DFT results

When TcBi₆O₁₂ [P1̄, triclinic] is calculated with DFT-r2SCAN, the ΔE_hull is 37 meV atom⁻¹, the cohesive energy Ec is 4.18 eV per atom, the crystallographic density Dx is 8.85 g/cc and the heat of formation with spin-orbit effects included is -1.190 eV per atom.
We ran DFT-r2SCAN on Zn₂Rh₄CoTi [P4/mmm, tetragonal] and found that its Co–Rh nearest-neighbor distance is 2.58 Å, its Rh–Zn nearest-neighbor distance is 2.58 Å and its Ti–Rh nearest-neighbor distance is 2.61 Å.